{"formula": "amorphous InGaZnO4 of low density (5.53 g/cm³)", "case": "O atom (of a hydroxyl; neighbours Ga at 1.92 Å (which has 4 O), Zn at 1.96 Å (4 O), Zn at 2.39 Å (5 O); H at 0.974 Å; 0.97 Å from the defect) at interstitial H (charge +1; as a hydroxyl; nearest metals Zn at 2.3 Å, Ga at 2.4 Å, Zn at 2.8 Å, Zn at 2.9 Å and Zn at 3.1 Å)", "xc": "r2SCAN meta-GGA", "remark": "such values missed their lab check; a learned potential made the glass; the sign means little, as η is near 1", "¹⁷O QCC (C_Q) [MHz]": -6.25, "asymmetry parameter η of the electric field gradient tensor": 0.89}